Heusler LiAg2In
functional: HSE06+SOC
intrinsic S at room temperature: 0 uV/K
intrinsic S at 600 K: 1 uV/K
intrinsic S at 900 K: 1 uV/K

Cu1 Nb13 O33 (C2/m, monoclinic)
functional: HSE06+SOC
intrinsic Seebeck coefficient along the direction of highest electrical conductivity at 900 K: -681 uV/K
intrinsic Seebeck coefficient along the second most conductive axis at 900 K: -1141 uV/K